Simulation summary

Cs4Re6S13 [C2/c] was studied in r2SCAN+rVV10 shifted to the HSE06 gap, where its refractive index in the long-wavelength limit equals 2.67, its electronic part of the relative permittivity (ε_el) equals 7.12, its n at 589 nm equals 2.96, its long-wavelength birefringence equals 0.081, its 589 nm birefringence equals 0.151 and its direct optical absorption onset E_onset at 1 μm⁻¹ equals 2.35 eV.